When the silylation channel of the gas-phase MoOF4 + SiH4 reaction leading to MoO(SiH3)F3 + HF is calculated with PW6B95-D3(BJ)//ωB97X-D3(BJ) (remark: not checked against measurements), the H(products) − H(reactants) at 298 K is 87.3 kJ mol⁻¹.
We ran ωB97M-V//PBE0-D3(BJ) on the gas-phase reaction AlH2(NEt2) → AlH + HNEt2 (remark: not checked against measurements) and found that its molar enthalpy of reaction, Δ_rH_m, at 298 K is 201.7 kJ mol⁻¹, its ΔG_r at 298 K and 1 bar is 158 kJ mol⁻¹, its ΔG_r at 500 K and 1 bar is 128 kJ mol⁻¹ and its ΔG_r at 700 K and 1 bar is 100 kJ mol⁻¹.
We ran CCSD(T)//PBE0-D3(BJ) on the gas-phase reaction P(OiPr)3 → PH(OiPr)2 + Me2CO (remark: not checked against measurements) and found that its molar enthalpy of reaction, Δ_rH_m, at 298 K is 125.8 kJ mol⁻¹.
We ran PBE0-D3(BJ) on the gas-phase reaction ZnCl(NiPr2) → ZnHCl + iPrN=CMe2 (remark: not checked against measurements) and found that its molar enthalpy of reaction, Δ_rH_m, at 298 K is 87.7 kJ mol⁻¹ and its entropy of reaction at 298 K and 1 bar is 161 J/(mol K).
When the gas-phase reaction WF5 → WF4 + F is calculated with r2SCAN-D4//PBE0-D3(BJ), the 298 K enthalpy of reaction is 470.1 kJ mol⁻¹.
When the gas-phase reaction Al(iPr-amd)Cl2 → AlHCl2 + CH3CH(CH3)NC(CH3)NC(CH3)CH3 (iPr-amd: N,N'-diisopropylacetamidinate) is calculated with ωB97M(2)//PBE0-D3(BJ) (remark: not checked against measurements), the 298 K enthalpy of reaction is 311.4 kJ mol⁻¹.
We ran r2SCAN-D4//PBE0-D3(BJ) on the gas-phase reaction B(OiPr)3 → BH(OiPr)2 + Me2CO (remark: not checked against measurements) and found that its molar enthalpy of reaction, Δ_rH_m, at 298 K is 172.7 kJ mol⁻¹.
When the gas-phase reaction Ru(C2H5)Cp(CO)2 + Si(OH)(CH3)(OSiH3)2 → Ru(OSi(CH3)(OSiH3)2)Cp(CO)2 + C2H6 (second reactant: a molecular model of a silanol beside a methyl; surface modeled: a low-k organosilicate) is calculated with PBE0-D3(BJ)//ωB97X-D3(BJ) (remark: not checked against measurements), the H(products) − H(reactants) at 298 K is -15.9 kJ mol⁻¹.
When the gas-phase reaction Al(tBu)3 → AlH(tBu)2 + Me2C=CH2 is calculated with CCSD(T)//PBE0-D3(BJ) (remark: not checked against measurements), the molar enthalpy of reaction, Δ_rH_m, at 298 K is 80.3 kJ mol⁻¹.
We ran r2SCAN+rVV10//PBE0-D3(BJ) on the gas-phase reaction Cu(hfac)2 → Cu(CF3C(O)CHCO)(hfac) + CF3 (hfac: hexafluoroacetylacetonate) (remark: not checked against measurements) and found that its 298 K enthalpy of reaction is 311.7 kJ mol⁻¹.
When the gas-phase reaction Ir(hfac)(CO)2 → Ir(CF3)(CO)2 + CF3C(O)CHCO (hfac: hexafluoroacetylacetonate) is calculated with rev-vdW-DF2//PBE0-D3(BJ) (remark: not checked against measurements), the 298 K enthalpy of reaction is 263.8 kJ mol⁻¹.
When the silylation channel of the gas-phase TaCl5 + SiHCl3 reaction leading to Ta(SiCl3)Cl4 + HCl is calculated with CCSD(T)//ωB97X-D3(BJ) (remark: not checked against measurements), the H(products) − H(reactants) at 298 K is 119.7 kJ mol⁻¹.